TaNb2Hg6In3 in Cmmm | hybrid DFT (HSE06) | DOS near EF (about ±0.4 eV): 0.442 states/eV per atom
Sn3Ge4 in R-3m | DFT (r2SCAN) | DOS near EF (about ±0.4 eV): 0.052 states/eV per atom